| Crystal | System | Theory | Remark | Result |
|---|---|---|---|---|
| BH3 on hydroxylated α-Al2O3(0001) with 15.3 bridging OH per nm² | intact molecule, surface coverage 0.73 nm^-2 | r²SCAN+rVV10 | - | adsorbate charge state from Bader charge analysis (net charge, electron gain negative) -0.02 e; adsorption-induced vacuum level shift 0.63 eV |
| Si0.5Ge0.5(100)-(2×1) with the dangling bond of every dimer atom saturated by one H | C atom (in C2H5; bonded to 2 H and C, and to Si of the surface) of reacted ZnEt2 (split into C2H5Zn (on Ge) and C2H5 (on Si)), adsorbate coverage of 0.82 per nm² | r²SCAN ΔSCF on r²SCAN+rVV10 geometries | not checked against measurements; one random arrangement of the alloy; other products may be lower | core-level C 1s binding-energy shift (relative to C bonded to 2 H, C and Zn in gaseous ZnEt2) -0.46 eV; initial-state part of the C 1s shift (relative to C bonded to 2 H, C and Zn in gaseous ZnEt2) 1.32 eV; final-state (screening) part of the C 1s shift (relative to C bonded to 2 H, C and Zn in gaseous ZnEt2) -1.78 eV |
| chlorinated monoclinic HfO2(-111) surface with 2.3 terminal and 6.9 bridging Cl atoms per nm² | MoCl5 adsorbed, 1.31 nm² supercell | rev-vdW-DF2//r²SCAN+rVV10 | not checked against measurements; includes the strain of a crowded layer | molecular adsorption energy, E(surface + molecule) − E(surface) − E(molecule) -0.48 eV |
| bare Ru(0001) | bis(cyclopentadienyl)ruthenium adsorbed on a full inhibitor layer of butylphosphonic acid (bound by BuPO3H2 → PC4H10O3* + ½ H2; 5.7 per nm²), less one molecule per cell,, 1.57 nm² cell | optB88-vdW//r²SCAN+rVV10 | not checked against measurements; the reference layer relaxed to a lower form | molecular adsorption energy, E(surface + molecule) − E(surface) − E(molecule) -0.65 eV |
| dissociative electron attachment to gas-phase TaFCl3 yielding F⁻ and TaCl3 | - | CCSD(T)//ωB97X-D3(BJ) | not checked against measurements; a ground state's spin is unsure | thermochemical threshold Eth(0 K) 2.46 eV |
| alpha-gallium nitride | Ga-site Zn (ZnGa), charge 0, spin 1/2, about Cs symmetry, nucleus: Ga with 4 N at 1.93 to 1.96 Å, 5.0 Å from the atom with the most spin, mean of 2 alike | r²SCAN on HSE06 geometries | - | e²qQ/h for ⁶⁹Ga -5.04 MHz; Voronoi atomic spin population ρ 0.002 electrons |
| zinc-blende boron phosphide | B-site Hf (HfB), q = +1, Hf displaced from the lattice site after relaxation | r2SCAN meta-GGA | - | off-centre shift of hafnium relative to the lattice site 0.88 Å |
| CH3CCH2 adsorbed on Cu(111) | - | RPBE//rev-vdW-DF2 | the same calculation in rev-vdW-DF2 missed its lab check | E_form using CH4 gas and H2 gas as references 4.48 eV |
| reaction Rh(acac)(CO)2* → Rh(acac)(CO)* + CO* on Rh(111) precovered with 1.3 acac per nm² | 1.57 nm² cell, acac: acetylacetonate | harmonic transition-state theory on r²SCAN+rVV10//rev-vdW-DF2 | the same calculation in rev-vdW-DF2 missed its lab check on clean surfaces' barriers; the slab's lower magnetic state isn't used; may be too fast, as any rise to the separated fragments isn't counted | lg(k_fwd/s⁻¹) at 200 °C 8.0; lg(k_fwd/s⁻¹) at 300 °C 9.0; lg(k_fwd/s⁻¹) at 400 °C 9.7; log10(sr) at 300 °C, with sr the reactive sticking coefficient without blocking by the layer 0.0 |
| Ta(NH2)F4* → Ta(HF)(NH)F3* on the N-terminated ε-TaN(10-11) surface | - | harmonic transition-state theory on rev-vdW-DF2 | this method missed its lab check on barriers | lg(k_fwd/s⁻¹) at 200 °C -2.6; lg(k_fwd/s⁻¹) at 300 °C 0.3; lg(k_fwd/s⁻¹) at 400 °C 2.3; log10(k_−1/s⁻¹), reverse step, T = 300 °C 6.1 |
| amorphous mixed oxide of indium, gallium and zinc in the atomic proportions 4:1:1 | O vacancy (charge +1; the missing O was bonded to 4 In; nearest metals In at 1.8 Å, In at 2.1 Å, In at 2.2 Å, In at 2.6 Å and In at 3.6 Å) | r2SCAN meta-GGA | not checked against measurements; a learned potential made the glass; this form is never the stable one in HSE06 | In, Ga and H hyperfine-induced ESR width (SD of the full spectrum about its centre) 206.9 mT; square root of the second central moment of the full EPR spectrum due to In, Ga and H hyperfine interactions without the nucleus contributing most 70.5 mT; normalized participation ratio of the spin density (~170-atom cell) 0.069 |
| Si(100)-(2×1), with one H on each dimer atom versus methylated amorphous SiO2 (a model of SiOCH), with 2.8 Si-CH3 and 1.4 OH per nm² | initial uptake of SiH3(NSi2H6) with no inhibitor, precursor at 10 Pa | transition-state theory on optB88-vdW//r²SCAN+rVV10 (no better than guessing on published processes) | r2SCAN+rVV10 missed its lab check on sticking probabilities; first steps on ideal surfaces, not a film's selectivity; one patch of a glass that a learned potential made; the slab may have a lower form; this approach missed its lab check on selectivity | base-10 logarithm of the ratio of uptake rates on H-passivated Si versus SiOCH at 150 °C -11.3; base-10 logarithm of the ratio of uptake rates on H-passivated Si versus SiOCH at 250 °C -9.0; base-10 logarithm of the ratio of uptake rates on H-passivated Si versus SiOCH at 350 °C -7.5 |